Compound & Symmetry & System & expt. & Theory & Remark & Result \\
\hline
rutile TiO$_{2}$ & P4$_{2}$/mnm, #136 & -1.5% (001) biaxial strain & unstrained TiO2 (anatase, I41/amd): electron mass 1 m_e (single crystal) & DFT-PBE & doubtful & mean electron mass 0.87 electron masses \\
2H-WS$_{2}$ & P6$_{3}$/mmc, #194 & - & - & GFN1-xTB (tight binding) & - & lowest optical phonon at the zone centre (negative if imaginary) 23.59 cm⁻¹ \\
orthorhombic Ti$_{2}$TaCo$_{6}$Al$_{3}$ & Pmm2, #25 & +0.5% (001) biaxial strain & - & DFT-PBEsol & - & density of states within about 0.4 eV of the Fermi level 0.746 states/eV per atom; spin polarisation near the Fermi level -0.44 %; largest spin moment on one atom 0.276 μB; energy relative to the unstrained cell 0.603 meV/atom; mean in-plane stress, positive in tension 1.279 GPa \\
GeC5 & P3m1 & +2.4% biaxial strain in the (0001) plane, other dimensions held & - & DFT-HSE06 & doubtful: the k-points may have missed a band edge, or a crossing of bands & computed band gap 2.29 eV \\
tetragonal SnZr$_{2}$CGe$_{2}$ & I$\bar{4}$m2, #119 & - & - & RPBE & doubtful & density of states within about 0.2 eV of the Fermi level 0.439 states/eV per atom \\
Sn2SiC & R3m & - & - & rev-vdW-DF2 & - & volume 20.4 Å³ per atom \\
tetragonal BeSO$_{4}$ & I$\bar{4}$, #82 & - & - & DFT-PBE & - & lowest optical phonon at the zone centre (negative if imaginary) 163.9 cm⁻¹; mean electronic relative permittivity 2.368 \\
trigonal Al$_{3}$NPAs & P3m1, #156 & - & - & DFT-PBEsol & - & volume 17.5 Å³ per atom \\
BiSbSe$_{3}$ & - & two-dimensional structure & - & TPSS & - & mean electron mass 0.13 electron masses \\
tetragonal BaCo$_{2}$PAs & I4mm, #107 & - & - & SevenNet-0 (machine-learned potential) & - & bulk modulus 75 GPa \\
AuInSe2 & I4/mcm & - & - & PET-OMAD-S (machine-learned potential) & - & lowest optical phonon at the zone centre (negative if imaginary) -94.80 cm⁻¹ \\
monoclinic Pt$_{3}$S$_{2}$Se$_{4}$ & C2/m, #12 & uniaxial strain ε = -2.4% along [010] & - & r2SCAN+rVV10 & - & computed band gap 0.00 eV \\
monoclinic MgHfTa$_{2}$O$_{8}$ & C2, #5 & - & - & DFT-PBE & - & volume 11.3 Å³ per atom \\
SnSi3CGe3 & Cm & +1.5% biaxial strain in the (010) plane & - & GFN1-xTB (tight binding) & - & density of states within about 0.2 eV of the Fermi level 0.135 states/eV per atom; energy relative to the unstrained cell 4.369 meV/atom; mean in-plane stress, positive in tension 2.239 GPa \\
trigonal In$_{2}$AlAs$_{3}$ & P3m1, #156 & - & - & PBE+D3(BJ) & - & lowest optical phonon at the zone centre (negative if imaginary) 32.49 cm⁻¹ \\
rhombohedral Sc$_{4}$Ti$_{3}$O$_{12}$ & R$\bar{3}$, #148 & - & - & PW91 & doubtful: it includes the strain energy of another functional's geometry & energy of formation -3.41 eV per atom \\
Ca3LaSi8 & P-4m2 & - & - & optB88-vdW & - & volume 21.4 Å³ per atom \\
orthorhombic Ga$_{2}$AlAs$_{3}$ & Imm2, #44 & - & - & DFT-PBEsol & - & lowest optical phonon at the zone centre (negative if imaginary) 74.10 cm⁻¹ \\
trigonal Al$_{3}$P$_{2}$As & P3m1, #156 & -2.4% (0001) biaxial strain & - & DFT-PBEsol & - & lowest optical phonon at the zone centre (negative if imaginary) 71.48 cm⁻¹; mean electronic relative permittivity 8.672 \\
orthorhombic Ti$_{2}$SiGe & Pmmm, #47 & - & - & rev-vdW-DF2 & - & energy of formation -0.50 eV per atom \\
tetragonal Mo$_{2}$Si & I4/mcm, #140 & - & - & PET-OMat-S (machine-learned potential) & - & volume 14.6 Å³ per atom \\
B5N2P3 & Imm2 & - & - & GFN1-xTB (tight binding) & - & lowest optical phonon at the zone centre (negative if imaginary) 234.6 cm⁻¹ \\
monoclinic MnVO$_{2}$S$_{2}$ & Pm, #6 & at 12 GPa & - & DFT-PBEsol & - & lattice constant a 4.953 Å; lattice constant b 2.884 Å; lattice constant c 4.868 Å; density 4.824 g/cm³; mean distance to the nearest neighbour 1.946 Å; shortest distance from O to its first shell of neighbours 1.764 Å \\
tetragonal HfTi$_{3}$S$_{8}$ & I$\bar{4}$2m, #121 & - & - & DFT-PBE & - & energy of formation -1.08 eV per atom \\